Simulation summary

## calcium chloride CaCl2 [Fm-3m], (111) slab, 3.8 Å film
GGA-PBEsol results
ionization potential (IP): 7.34 eV

## BiSbSe3, point defect Ti_Bi in a sheet, 1 in 4
HSE results
remark: doubtful: the run may have ended in a false, metastable or unconverged electronic or spin state
ionization potential (IP): 5.50 eV

## gallium aluminum arsenide Ga2AlAs3 [Imm2], (100) slab, 4.0 Å film
r2SCAN+D3(BJ)-ATM results
ionization potential (IP): 5.60 eV

## InGaPAs [R3m], (11-20) surface, 4.1 Å film
GGA-PBEsol results
ionization potential (IP): 5.37 eV

## NaLaTi2O6 [I-42m], (100) surface, 10.9 Å film
PBEsol+U results
ionization potential (IP): 6.16 eV

## Sb2Se2Te [R3m], sheet, 2 layers
PBE+D3(BJ) results
remark: doubtful
ionization potential (IP): 5.37 eV

## C2HfSi(11-20) surface [R3m], 6.6 Å film
PBE0@PBE results
ionization potential (IP): 4.54 eV

## ordered Hf0.5Zr0.5O2(110) surface [I4_1/a], 7.1 Å film
GGA-PBEsol results
ionization potential (IP): 5.85 eV

## Ba6GeI4Si(010) surface [Fdd2], 10.7 Å film
PW91 results
ionization potential (IP): 2.04 eV

## BiSb3Se2Te2S2, sheet
GGA-PBE results
ionization potential (IP): 5.15 eV

## lead bromide PbBr2 [R-3m], nanosheet, 1 layer
rVV10 results
ionization potential (IP): 7.13 eV

## Sn2SSe [Pmc21], sheet, 2 layers
HSE06@PBE results
remark: doubtful
ionization potential (IP): 4.75 eV

## BiSc3Se2Te4, nanosheet
HSE results
remark: doubtful
ionization potential (IP): 6.17 eV

## AsGaInSb(11-20) surface [R3m], 4.4 Å film
GGA-PBE results
ionization potential (IP): 5.03 eV

## lithium lanthanum titanium oxide LiLaTiO4 [P4/nmm], (100) slab, 5.6 Å film
r²SCAN results
ionization potential (IP): 4.75 eV

## BrIn2P(100) surface [Pmn2_1], 6.2 Å film
RPBE results
ionization potential (IP): 4.54 eV

## 2H-S2Sn, nanosheet, 3 layers
HSE06@PBE results
ionization potential (IP): 7.22 eV
observed: S2Sn (P-3m1): ionisation energy 6.44 eV (single crystal, 300 K, slight surface contamination, possible band bending, XPS)

## ordered CsCl0.5Br0.5(10-10) surface [R-3m], 4.4 Å film
HSE06@PBE results
ionization potential (IP): 6.04 eV

## Al4AsP2Sb(11-20) surface [R3m], 8.0 Å film
r2SCAN+rVV10 results
ionization potential (IP): 5.41 eV

## yttrium gallium aluminum nitride YGaAlN3 [P2_1], (100) slab, 10.2 Å film
GGA-PBE results
ionization potential (IP): 3.77 eV

## ordered Ga0.25Al0.75N(11-20) surface [P3m1], 7.9 Å film
PBE+D3 results
ionization potential (IP): 5.70 eV

## S3Sb2 [R-3m], nanosheet, 3 layers
PBE+D3(BJ) results
ionization potential (IP): 5.51 eV

## TiVO4 [Pc], (010) surface, 9.1 Å film
GGA-PBE results
ionization potential (IP): 5.30 eV

## ordered Si0.5Ge0.25Sn0.25(11-20) surface [R3m], 4.1 Å film, hydrogen-capped
revPBE results
ionization potential (IP): 4.92 eV